DFT results

When an O atom (bonded to 1 In, 2 Ga and 1 Zn; 3.20 Å from the defect) at an O vacancy holding one H (charge -1; as H on metal; the missing O was bonded to 1 In, 1 Ga and 2 Zn; nearest metals Zn at 1.9 Å, Zn at 2.1 Å, In at 2.7 Å, Ga at 2.7 Å and Zn at 3.1 Å) in InGaZnO$_4$ with an amorphous structure is calculated with LAK on r2SCAN geometries (remark: such values missed their lab check; a learned potential made the glass; metals trap two of the electrons, and in HSE06 such forms are almost never as stable as charge +1), the NQCC C_Q for ¹⁷O is -3.05 MHz.